DFT results

CsRbPdSe₂ (Imm2) by HSE06 hybrid DFT → E − E(C2/m order, 71% unlike pairs) 0.751 meV/atom